Simulation summary

Crystal & Symmetry & expt. & Functional & Calculated band-gap energy [eV] \\
\hline
rubidium lithium vanadium sulfide (Rb2LiVS4) & Fddd, no. 70 & - & HSE06 & 2.58 \\
calcium gallium sulfide (CaGa2S4) & I-4, no. 82 & CaGa2S4 (orthorhombic, Fddd): band gap 4.2 eV & HSE06 & 4.14 \\